First-principles data

Compound & Symmetry & System & Functional & Remark & Result \\
\hline
cubic intermetallic NiGaAl & F4̄3m, No. 216 & in the unit cell of CuGaAl & DFT-LDA & - & electronic DOS in a window of about ±0.2 eV centered on the Fermi energy 0.423 states/eV per atom; mean carrier speed at the Fermi energy 9.299 10⁵ m/s; maximum local spin moment 0.000 μB \\
rhombohedral copper aluminum oxide CuAlO₂ & R3̄m, No. 166 & - & LAK & - & formation energy -2.1 eV atom⁻¹ \\
orthorhombic Ga₄S₄TeSe & Imm2, No. 44 & - & r²SCAN & - & mean atomic volume 26 Å3/atom \\
cubic vanadium selenide V₃Se & Pm3̄n, No. 223 & in the unit cell of Nb₃Se & GGA-PBEsol & without LO-TO splitting & highest phonon wavenumber at q = 0 (without LO–TO splitting) 173 cm^-1 \\
KLuO2 & R3m & - & GGA-PBEsol & without LO-TO splitting & highest phonon wavenumber at q = 0 (without LO–TO splitting) 489 cm^-1 \\
Sc2PbSb & R-3m & - & r2SCAN+rVV10 & - & electronic DOS in a window of about ±0.2 eV centered on the Fermi energy 0.428 states/eV per atom; mean carrier speed at the Fermi energy 5.417 10⁵ m/s \\
rhombohedral KGeBi & R3m, No. 160 & - & GGA-PBEsol & - & G_VRH 15.39 GPa; Young's modulus (Voigt–Reuss–Hill average) 38.25 GPa; elastic stiffness constant C11 53.24 GPa; elastic stiffness constant C12 16.44 GPa; elastic stiffness constant C13 11.84 GPa; elastic stiffness constant C33 39.33 GPa \\
epsilon-InAu₃ & - & - & HSE & - & electronic DOS in a window of about ±0.2 eV centered on the Fermi energy 0.265 states/eV per atom \\
tetragonal cadmium beryllium telluride CdBe₄Te₅ & I4̄m2, No. 119 & - & GGA-PBEsol & - & elastic stiffness constant C13 40.68 GPa; elastic stiffness constant C33 91.52 GPa; elastic stiffness constant C44 37.60 GPa; Poisson's ratio (Voigt–Reuss–Hill average) 0.262; polycrystalline P-wave velocity 4.255 km/s; transverse elastic wave velocity in the polycrystal 2.416 km/s \\
tetragonal Cu₂SiO₄ & I4̄2d, No. 122 & - & MACE-MPA-0 (machine-learned potential) & - & formation energy -1.5 eV atom⁻¹ \\
tetragonal lanthanum cobalt aluminum silicide La₂Co₂AlSi & P4mm, No. 99 & - & GGA-PBEsol & - & lowest zone-centre optic mode frequency (negative when imaginary) 91.08 cm^-1 \\
AlGa3C2O2 & Fmm2 & - & HISS & - & polycrystalline P-wave velocity 7.632 km/s; transverse elastic wave velocity in the polycrystal 4.414 km/s; Debye temperature derived from elastic moduli 643.1 K \\